OFR2 gives WCo3 in P-6m2 a net moment of 1.0 μB per atom.
MS-PBEl predicts that Co4CuIn5 in P4/mmm has a net moment of 0.3 μB per atom.
DFT-HSE06 gives Co2CuNb in I4/mmm (lattice parameters set to MoCo2Cu values) a net moment of 0.4 μB per atom.
DFT-r2SCAN predicts that C5CuFeN6O in I4mm has a net moment of 0.1 μB per atom.
r2SCAN+rVV10 predicts that F2MnS6 in C2/m (under biaxial strain of -1.2% in the (010) plane) has a net moment of 0.6 μB per atom.
PBEsol+U gives CrF6Hf in I4/mmm ((001)-layered antiferromagnetic order) a net moment of 0.0 μB per atom.
DFT-PBEsol gives Na2BaIrO4 in I-4m2 a net moment of 0.0 μB per atom.
DFT-PBEsol gives Ni8Zn in I4/mmm (+2% [110] uniaxial strain) a net moment of 0.4 μB per atom.
DFT-PBEsol gives Mo2O7Y2 in Fd-3m (at a pressure of 5 GPa) a net moment of 0.4 μB per atom.
DFT-PBEsol gives C4SiV2Zr in P3m1 (lattice parameters set to ZrMo2SiC4 values) a net moment of 0.1 μB per atom.
PBE+U gives Cs2CuCo3F12 in R-3m a net moment of 0.7 μB per atom.
BEEF-vdW gives MnNi12Pt3 in P4/mmm a net moment of 0.8 μB per atom.